{"compound": "TaAl3 intermetallic", "space_group": "I4/mmm, tetragonal", "system": "D022 structure, under a constant hydrostatic pressure of 8 GPa, in tension along [001], other stresses relaxed, stress and strain counted from the hydrostatic state", "method": "r²SCAN", "Ta-Al bond length (most elongated bond of this type) under a tensile strain of 0% [angstrom]": 2.812, "Ta-Al bond length (most elongated bond of this type) under a tensile strain of 1% [angstrom]": 2.826, "Ta-Al bond length (most elongated bond of this type) under a tensile strain of 2.5% [angstrom]": 2.846, "Ta-Al bond length (most elongated bond of this type) under a tensile strain of 5% [angstrom]": 2.882, "Ta-Al bond length (most elongated bond of this type) under a tensile strain of 7.5% [angstrom]": 2.918, "Ta-Al bond length (most elongated bond of this type) under a tensile strain of 10% [angstrom]": 2.956}